r2SCAN+rVV10 run on Na3Hg in P63/mmc finished: formation energy = -0.1 eV per atom; vs measured: Na3Hg (phase not stated): formation enthalpy = -46.9 kJ/mol